DFT results

According to GGA-PBE, a substitutional Bi impurity at the Si site (site 4 of 4) in Ti3IrSi4 (Pm) (6.25% Bi-doped) has a density of states N(E) averaged over approximately E_F ± 0.4 eV of 0.574 states/eV per atom.